Simulation summary

With DFT (r2SCAN), we obtain for IrRuZrY [P4mm, tetragonal] an Y 4d contribution to N(EF) in states per eV per Y atom of 0.19, a Zr 4d contribution to N(EF) in states per eV per Zr atom of 0.15, a Ru 4d contribution to N(EF) in states per eV per Ru atom of 0.15 and an Ir 5d contribution to N(EF) in states per eV per Ir atom of 0.36.
With DFT (r2SCAN), we obtain for Al₃RhGd₂ [P6₃/mmc, hexagonal] a Gd 5d contribution to N(EF) in states per eV per Gd atom of 0.47, a Gd 4f contribution to N(EF) in states per eV per Gd atom of 0.025, a Rh 4d contribution to N(EF) in states per eV per Rh atom of 0.40 and an Al 3p contribution to N(EF) in states per eV per Al atom of 0.21.
Calculations on Sr3CaSn16 [Imm2] with DFT (r2SCAN) yield a Sr 4d contribution to N(EF) in states per eV per Sr atom of 0.35, a Ca 3d contribution to N(EF) in states per eV per Ca atom of 0.33, a Sn 5s contribution to N(EF) in states per eV per Sn atom of 0.087 and a Sn 5p contribution to N(EF) in states per eV per Sn atom of 0.45.
With DFT (r2SCAN), we obtain for Sr3CuGe3 [C2/m] a Sr 4d contribution to N(EF) in states per eV per Sr atom of 0.28, a Cu 3d contribution to N(EF) in states per eV per Cu atom of 0.12, a Ge 4s contribution to N(EF) in states per eV per Ge atom of 0.007 and a Ge 4p contribution to N(EF) in states per eV per Ge atom of 0.38.